Calculations on a Zn atom (neighbours O at 1.89, 1.96 and 1.97 Å; H at 1.73 Å; nearest metal In at 2.98 Å; 1.73 Å from the defect) at interstitial H (charge -1; as H on metal; nearest metals Zn at 1.7 Å, In at 2.1 Å, In at 2.2 Å, In at 3.0 Å and In at 3.0 Å) in amorphous oxide of In and Zn in the atomic ratio 2:1 with LAK ΔSCF on r2SCAN geometries (remark: not checked against measurements; a learned potential made the glass; usually not the lowest form at this charge; without the cell's charged background, about 0.2 eV higher per unit of positive charge) yield a core-electron binding energy shift ΔCEBE of Zn 2p from the Zn mean in the defect-free film of -0.07 eV.